DFT results

formula	system	theory	remark	first-neighbour distance of the Ga atom [angstrom]
extra Ga atom in organosilicate glass (SiCOH) with CH2 as a quarter of its bridges	charge +1 e, most stable site in each amorphous cell, cell-averaged	r2SCAN	this method missed its lab check; the glass is a bond-switching model	2.27
isolated Ga atom dissolved in a-SiOₓ of composition x = 1.5	charge +1 e, most stable site in each amorphous cell, cell-averaged	r2SCAN	this method missed its lab check; the glass is a bond-switching model	2.40
an extra Ga atom in borosilicate glass with four B to 15 Si	charge +2, mean over cells' lowest sites	r2SCAN	this method missed its lab check; the glass is a bond-switching model	1.97
extra Ga atom in phosphosilicate glass with one P to eight Si	charge +1 e, most stable site in each amorphous cell, cell-averaged	r2SCAN	this method missed its lab check; the glass is a bond-switching model	2.08